Formula  Space group  Functional  Valence-band separation Ev1 − Ev2 [eV]
triclinic C13H15Cl2NO2  P-1  r2SCAN+rVV10  0.26
orthorhombic LaZn3As3  Pnma  r2SCAN  0.01